DFT results

NiIrCu6 in P4/mmm, +2% biaxial strain in the (001) plane | GGA-PBEsol | atomic volume 11.7 Å3/atom
Cs$_3$Rb$_2$CuBiSb in R3m, pressurized to 6 GPa | HSE | atomic volume 34.1 Å3/atom
In$_2$BSbAs$_2$ in Imm2 | SevenNet-l3i5 (machine-learned potential) | atomic volume 25.8 Å3/atom
PbZn$_3$Te$_4$ (lead zinc telluride) in R3m | GGA-PBEsol | atomic volume 31.6 Å3/atom